We ran r2SCAN+rVV10 on Ba2ZnSbN (P21/m) and found that its single-crystal elastic constant C46 is -0.7 GPa.
We ran DFT (r2SCAN) on Ta3V3Sn2 intermetallic (R32) and found that its plasma energy ħω_p is 1.89 eV, its rms electron group velocity at EF is 1.53 ×10⁵ m/s, its figure of merit ρ0λ is 24.0 ×10⁻¹⁶ Ω m², its smallest principal plasma frequency is 1.87 eV, its ωp,max is 1.94 eV and its electrical resistivity times electron mean free path (ρ·λ) for transport along the best axis is 22.9 ×10⁻¹⁶ Ω m².
We ran DFT (r2SCAN) on the scandium iron ruthenium boride Sc2FeRu5B2 (P4/mbm) and found that its cell volume per atom is 12.9 Å^3/atom.
We ran DFT (r2SCAN) on the nickel ruthenium zinc carbide Ni2RuZnC (P4/mmm) and found that its Re εr at 633 nm wavelength is -3.0 and its imaginary relative permittivity (2nk) at 633 nm is 25.